Simulation summary

Task: estimate the optB88-vdW//rev-vdW-DF2 result for adsorbed NH3 on Ru(0001) (cyclopentadienyl precoverage 1.9 nm⁻²) (A = 1.59 nm²) (remark: the same calculation in rev-vdW-DF2 missed its lab check on clean surfaces; the clean surface's cell may differ in width).
Answer: change in adsorption energy from the clean surface (positive if weaker) 0.35 eV

Task: estimate the rev-vdW-DF2 result for Mo(N(CH3)2)4 adsorbed on Mo(110) precovered with 9.1 O per nm² (A = 1.75 nm²) (remark: this method missed its lab check on clean surfaces; an adsorbed state may be short-lived).
Answer: change in adsorption energy from the clean surface (positive if weaker) 0.61 eV